crystal  space group  theory  remark  result
Al₂GeTe  I-42d  a search for surface states (r2SCAN)  may differ on a face or cut of like energy  theoretical reach of empty surface states into the gap 0.49 eV; theoretical reach of filled surface states into the gap 0.01 eV; theoretical part of the gap that surface states fill 0.49 eV
Ho₃Fe₂Ni₇  R-3m  r2SCAN, from the Fermi surface  -  mean plasma frequency 2.02 eV